Al2InGaSe2S2 in Cm by PET-MAD-S 1.6+D3(BJ) (machine-learned potential) (remark: doubtful: the cell and its end members may not have kept one structure) => ΔE_mix vs. Cm In3GaSe2S2 and Cm Al3GaSe2S2 0.512 meV/atom